{"compound": "TiWCo3Al3", "space_group": "P-4m2", "method": "r²SCAN", "unit-cell edge length a [Å]": 3.758, "c [Å]": 7.694}
{"compound": "NiCa2", "space_group": "Pnma, orthorhombic", "method": "r²SCAN", "unit-cell edge length a [Å]": 6.003, "lattice parameter b [Å]": 3.992, "c [Å]": 14.56, "ρ_calc [g/cm³]": 2.643, "mean nearest-neighbour distance [Å]": 2.714, "mean bond length at the Ni site for 2-fold coordination [Å]": 2.333}
{"compound": "Hg6SeTe5", "space_group": "P2, monoclinic", "system": "Cd incorporated on the Hg sublattice (site 3 of 4), 1 in 12", "method": "r²SCAN", "unit-cell edge length a [Å]": 7.993, "lattice parameter b [Å]": 4.628, "c [Å]": 10.31, "average nearest-neighbor distance at the 2-coordinate dopant site [Å]": 2.708, "ΔV_atom/V_atom [%]": -1.196}
{"compound": "D019 Co3Ti", "space_group": "P6_3/mmc, hexagonal", "method": "PBEsol", "unit-cell edge length a [Å]": 5.044, "c [Å]": 4.079, "ρ_calc [g/cm³]": 8.303, "mean nearest-neighbour distance [Å]": 2.470, "smallest interatomic separation [Å]": 2.452}
{"compound": "ZnCu2GeS2Te2", "space_group": "Fmm2, orthorhombic", "method": "r²SCAN", "unit-cell edge length a [Å]": 7.925, "lattice parameter b [Å]": 8.093, "c [Å]": 11.30}
{"compound": "cinnabar cadmium telluride", "method": "PBEsol", "unit-cell edge length a [Å]": 4.519, "c [Å]": 10.28}
{"compound": "TaHfN", "space_group": "P4/nmm, tetragonal", "method": "r²SCAN", "unit-cell edge length a [Å]": 3.306, "c [Å]": 7.734}
{"compound": "W4NbZr", "space_group": "F-43m, cubic", "system": "Hf incorporated on the Zr sublattice, 1 in 4", "method": "r²SCAN", "unit-cell edge length a [Å]": 7.547, "average nearest-neighbor distance at the 16-coordinate dopant site [Å]": 3.158, "ΔV_atom/V_atom [%]": -0.221}
{"compound": "rock-salt barium polonide", "system": "Cs incorporated on the Ba sublattice, 1 in 16", "method": "r²SCAN", "unit-cell edge length a [Å]": 7.231, "average nearest-neighbor distance at the 6-coordinate dopant site [Å]": 3.743, "ΔV_atom/V_atom [%]": 1.223}
{"compound": "Ca2WO5", "space_group": "C2", "method": "r²SCAN", "unit-cell edge length a [Å]": 10.61, "lattice parameter b [Å]": 4.232, "c [Å]": 6.529, "ρ_calc [g/cm³]": 4.713, "mean nearest-neighbour distance [Å]": 1.968, "∠(a, c) of the conventional cell [°]": 124.2}
{"compound": "PbSnTe2", "space_group": "Amm2", "system": "Ga substituting for Sn, 1 in 6", "method": "r2SCAN+rVV10", "unit-cell edge length a [Å]": 4.561, "lattice parameter b [Å]": 4.512, "c [Å]": 12.60, "average nearest-neighbor distance at the 5-coordinate dopant site [Å]": 3.049, "ΔV_atom/V_atom [%]": -1.212}
{"compound": "Au2Ca2Ba", "space_group": "I4/mmm, tetragonal", "method": "r²SCAN", "unit-cell edge length a [Å]": 4.833, "c [Å]": 13.35}
{"compound": "Ti2S3Se", "space_group": "Pm, monoclinic", "method": "r2SCAN+D3(BJ)", "unit-cell edge length a [Å]": 5.804, "lattice parameter b [Å]": 3.432, "c [Å]": 5.951, "ρ_calc [g/cm³]": 3.794, "mean nearest-neighbour distance [Å]": 2.432, "mean bond length at the Se site for 3-fold coordination [Å]": 2.549}
{"compound": "SnAuZr4C2", "space_group": "P-6m2, hexagonal", "method": "r²SCAN", "unit-cell edge length a [Å]": 3.358, "c [Å]": 14.37}
{"compound": "In3Ga2Te5", "space_group": "C2/m", "system": "Hg substituting for Ga, 1 in 6", "method": "PBEsol", "unit-cell edge length a [Å]": 7.394, "lattice parameter b [Å]": 4.267, "c [Å]": 17.57, "average nearest-neighbor distance at the 6-coordinate dopant site [Å]": 3.025, "ΔV_atom/V_atom [%]": 0.644}
{"compound": "AlB2P3", "space_group": "Pmm2, orthorhombic", "method": "r²SCAN", "unit-cell edge length a [Å]": 3.393, "lattice parameter b [Å]": 10.32, "c [Å]": 4.948}
{"compound": "In4Ag2PdBa", "space_group": "R-3m, rhombohedral", "method": "r²SCAN", "unit-cell edge length a [Å]": 4.685, "c [Å]": 31.11, "ρ_calc [g/cm³]": 7.740, "mean nearest-neighbour distance [Å]": 2.935, "smallest interatomic separation [Å]": 2.822}
{"compound": "Zn4CdMg2O7", "space_group": "R3m, rhombohedral", "method": "HSE06", "unit-cell edge length a [Å]": 3.266, "c [Å]": 56.65}
{"compound": "Rh7Ir", "space_group": "Fm-3m, cubic", "system": "Co incorporated on the Ir sublattice, 1 in 4", "method": "PBEsol", "unit-cell edge length a [Å]": 7.554, "average nearest-neighbor distance at the 12-coordinate dopant site [Å]": 2.658, "ΔV_atom/V_atom [%]": -0.701}
{"compound": "Mg3Cd3STe5", "space_group": "P3m1", "system": "In substituting for Cd (next to 3 S and 1 Te), 1 in 12", "method": "r²SCAN", "unit-cell edge length a [Å]": 4.542, "c [Å]": 22.13, "average nearest-neighbor distance at the 4-coordinate dopant site [Å]": 2.802, "ΔV_atom/V_atom [%]": 0.562}
{"compound": "InPt2Y", "space_group": "P2_1/m, monoclinic", "method": "r²SCAN", "unit-cell edge length a [Å]": 5.680, "lattice parameter b [Å]": 4.333, "c [Å]": 6.985, "ρ_calc [g/cm³]": 12.21, "mean nearest-neighbour distance [Å]": 2.821, "∠(a, c) of the conventional cell [°]": 110.0}
{"compound": "Ni4PtFe3", "space_group": "R-3m, rhombohedral", "method": "r²SCAN", "unit-cell edge length a [Å]": 5.110, "c [Å]": 12.56}
{"compound": "Pt2SnTiSe8", "space_group": "P-1, triclinic", "system": "Sb incorporated on the Pt sublattice, 1 in 4", "method": "r2SCAN+rVV10", "unit-cell edge length a [Å]": 3.722, "lattice parameter b [Å]": 6.540, "c [Å]": 12.02, "average nearest-neighbor distance at the 6-coordinate dopant site [Å]": 2.686, "ΔV_atom/V_atom [%]": 2.524}
{"compound": "HgCu2SiS4", "space_group": "Pmn2_1, orthorhombic", "system": "As incorporated on the Hg sublattice, 1 in 4", "method": "r²SCAN", "unit-cell edge length a [Å]": 7.745, "lattice parameter b [Å]": 6.345, "c [Å]": 6.278, "average nearest-neighbor distance at the 4-coordinate dopant site [Å]": 2.626, "ΔV_atom/V_atom [%]": 0.360}